When TaHfW<sub>2</sub> (Fm-3m, no. 225) is calculated with WC, the elastic constant C<sub>44</sub> is 75.96 GPa, the Poisson's ratio ν<sub>H</sub> in the Hill approximation is 0.353, the polycrystalline P-wave velocity is 4.284 km s⁻¹, the v<sub>t</sub> (polycrystal) is 2.044 km s⁻¹ and the θ<sub>D</sub> from elastic constants is 264.9 K. We ran PET-MAD-S 1.6+D3(BJ) (machine-learned potential) on Hf4SnS3Se7 (P3m1) and found that its Hill-averaged shear modulus G<sub>H</sub> is 21.70 GPa, its E<sub>Hill</sub> is 54.21 GPa, its elastic constant C<sub>11</sub> is 121.5 GPa, its elastic constant C<sub>12</sub> is 27.80 GPa, its elastic constant C<sub>13</sub> is 10.91 GPa and its elastic constant C<sub>33</sub> is 37.58 GPa. When PbWS<sub>2</sub>Se<sub>2</sub> (P-3m1, no. 164) is calculated with LDA, the ΔE<sub>f</sub> is -0.15 eV atom⁻¹. We ran rMGGAC on Nb3MoAl2C2 (P3m1) and found that its density of states N(E) averaged over approximately E<sub>F</sub> ± 0.2 eV is 0.353 states/eV per atom. We ran r2SCAN+rVV10 on ZrCr<sub>2</sub>Se<sub>8</sub> (P-3m1, no. 164) (on the lattice of ZrMo2Se8) and found that its calculated band gap is 0.00 eV. We ran HSE06 on YPt<sub>2</sub>Ge<sub>2</sub> (P4/nmm, no. 129) and found that its density of states N(E) averaged over approximately E<sub>F</sub> ± 0.2 eV is 0.407 states/eV per atom. We ran LDA on CaS<sub>2</sub>C<sub>2</sub>O<sub>6</sub>Br<sub>6</sub> (R-3, no. 148) (remark: doubtful: it includes the strain energy of another functional's geometry) and found that its ΔE<sub>f</sub> is -1.14 eV atom⁻¹. When Cr<sub>3</sub>Te<sub>2</sub>Se<sub>2</sub> (C2/m, no. 12) (spins alternating (010) planes) is calculated with PBEsol, the total magnetic moment per atom is 0.00 μB per atom. When Cs3VO2S2 (Imm2) is calculated with PET-MAD-S 1.6 (machine-learned potential) (remark: without LO-TO splitting), the highest-frequency Γ mode without LO–TO splitting is 885 cm⁻¹. We ran PBEsol on Co<sub>4</sub>Ga<sub>3</sub>Ge (R-3m, no. 166) and found that its bulk modulus is 195 GPa. We ran HSE06 on Mg<sub>4</sub>HfSiO<sub>8</sub> (P3m1, no. 156) and found that its calculated smallest direct gap is 5.967 eV and its median optical transition energy E<sub>med</sub> is 12.60 eV. When Hf2MnPt9 (P4/mmm) (spins alternating (001) planes) is calculated with HSE06, the total magnetic moment per atom is 0.00 μB per atom. When SrBi<sub>2</sub>O<sub>4</sub> (C2/m, no. 12) (at 3 GPa) is calculated with r2SCAN+D3(BJ), the longest O–neighbour distance in the first coordination sphere is 2.271 Å and the (V − V<sub>0</sub>)/V<sub>0</sub> is -7.329 %. We ran HSE06 on Gd2Rh3Al (R-3m) and found that its elastic constant C<sub>13</sub> is 91.36 GPa, its elastic constant C<sub>33</sub> is 256.9 GPa, its elastic constant C<sub>44</sub> is 25.57 GPa, its largest single-site spin moment (m<sub>max</sub>) is 7.120 μB, its Poisson's ratio ν<sub>H</sub> in the Hill approximation is 0.336 and its polycrystalline P-wave velocity is 4.424 km s⁻¹. When In<sub>4</sub>PbGe<sub>3</sub>Te<sub>4</sub> (Pm, no. 6) is calculated with BEEF-vdW (remark: doubtful: it includes the strain energy of another functional's geometry), the ΔE<sub>f</sub> is -0.14 eV atom⁻¹. When VNb2WSe8 (Pmm2) is calculated with r2SCAN+D3(BJ), the density of states N(E) averaged over approximately E<sub>F</sub> ± 0.4 eV is 0.310 states/eV per atom, the Hill-averaged shear modulus G<sub>H</sub> is 28.41 GPa, the E<sub>Hill</sub> is 70.95 GPa, the largest single-site spin moment (m<sub>max</sub>) is 1.399 μB and the Poisson's ratio ν<sub>H</sub> in the Hill approximation is 0.249. We ran r2SCAN on Rb2SiH6 (Fm-3m) and found that its ΔE<sub>f</sub> is -0.26 eV atom⁻¹. We ran GFN1-xTB (tight binding) on TiO (P-62m, no. 189) (+1.5% biaxial strain in the (0001) plane, other dimensions held) and found that its density of states N(E) averaged over approximately E<sub>F</sub> ± 0.2 eV is 0.961 states/eV per atom, its E<sub>strain</sub> is 6.265 meV/atom and its mean in-plane stress σ<sub>∥</sub> (positive = tensile) is 5.718 GPa. We ran HSE06 on ordered In<sub>0.5</sub>Ga<sub>0.5</sub>As (R-3m, no. 166) (+1.5% biaxial strain in the (11-20) plane) and found that its calculated band gap is 0.00 eV. In experiments on In0.5Ga0.5As (alloy, F-43m), the band gap is 0.72 eV (polycrystal, 300 K, direct, n = 5e16 to 2.5e18 cm-3, photoconductivity). When Ru4Cu5Al3 (P3m1) is calculated with r2SCAN, the theoretical density is 8.643 g/cm3, the ⟨d<sub>NN</sub>⟩ is 2.495 Å, the unit-cell edge length a is 4.165 Å, the unit-cell edge length c is 10.27 Å and the mean radius of the first coordination shell around the ruthenium site is 2.713 Å. We ran DD-r2SCANH on C<sub>14</sub>H<sub>24</sub>N<sub>2</sub>NiO<sub>15</sub>P<sub>4</sub> (C2/c, no. 15) (at 4 GPa) and found that its calculated band gap is 5.16 eV. When Hf<sub>2</sub>CTe (P6<sub>3</sub>/mmc, no. 194) is calculated with rSCAN, the ΔE<sub>f</sub> is -0.99 eV atom⁻¹. We ran r2SCAN+D4 on C<sub>20</sub>H<sub>20</sub>F<sub>6</sub>O<sub>4</sub>PS<sub>12</sub> (P-1, no. 2) (-1.5% uniaxial strain along [010]) and found that its density of states N(E) averaged over approximately E<sub>F</sub> ± 0.4 eV is 0.068 states/eV per atom. We ran r2SCAN on Cd<sub>2</sub>MgSe<sub>2</sub>Te (P3m1, no. 156) and found that its reciprocal of the direction-averaged inverse hole effective mass is 0.366 m_0 and its median optical transition energy E<sub>med</sub> is 5.378 eV.